DFT results

CCHCO adsorbed on the Rh(211) surface by rev-vdW-DF2 -> d(C_ads–Rh_surf), shortest 1.98 angstrom, max. C-C bond length (adsorbate) 1.47 angstrom, intramolecular C–H bond length of the adsorbed species 1.10 angstrom, intramolecular C–O bond length of the adsorbed species 1.21 angstrom